RPBE ΔSCF on r2SCAN+rVV10 geometries predicts that a surface Ta atom (bonded to 10 Ta, and to Mo and Cl of the adsorbate; level with the adsorbate-free surface's top heavy atom) beside reacted MoCl5 (split into Mo (on Ta) and 5 × Cl (on Ta)) on bare Ta(110) (coverage 0.81 per nm²) (remark: its lab check passed, but had no case like this; other products may be lower) has an E_B(Ta 4f7/2) (E_F = 0, calibrated to one experimental line) of 21.89 eV and a Ta 4f7/2 CLS relative to the substrate component of 0.32 eV.
PBEsol ΔSCF on r2SCAN+rVV10 geometries predicts that a surface Ta atom (bonded to 5 N, and to N of the adsorbate; 0.3 Å below the adsorbate-free surface's top heavy atom) beside intact adsorbed NO on bare cubic TaN(100), distorted (coverage 0.65 per nm²) (remark: its lab check passed, but had no case like this; the thin slab distorts; the surface is metastable, as it has a lower form; the slab is probably too thin, so it may be 0.4 eV off; its calibration, in a metal, may not carry over; a bond of the surface opens) has an E_B(Ta 4f7/2) (E_F = 0, calibrated to one experimental line) of 23.90 eV.
PBEsol ΔSCF on r2SCAN+rVV10 geometries gives a Ta atom (bonded to 5 N, and to O of the surface) of intact adsorbed Ta(NMe2)5 on hydroxylated monoclinic ZrO2(-111), with 4.5 bridging OH per nm² (coverage 0.75 per nm²) (remark: its lab check passed, but had no case like this; its calibration, in a metal, may not carry over; at best metastable, as a reacted form is lower; a bond of the surface opens; less sure for a transition metal in a compound) a binding energy E_b of the tantalum 4f7/2 level with respect to the vacuum level of the surface without adsorbates (calibrated to one measured line) of 28.06 eV.